First-principles data

At the r2SCAN+rVV10 level, YZr2Te3 [P-6m2] (remark: the magnetic order is undecided) shows a largest atomic moment of 0.30 μB, a magnetisation of 0.07 T, a size of the spin polarisation at Fermi level of 46 % and a lead of parallel spins over the best other order of 0.0 meV per magnetic atom. At the r2SCAN+rVV10 level, the (101) facet of NO2 [Pnma] (remark: perhaps lowered by a distortion) shows a surface energy of 0.15 J/m².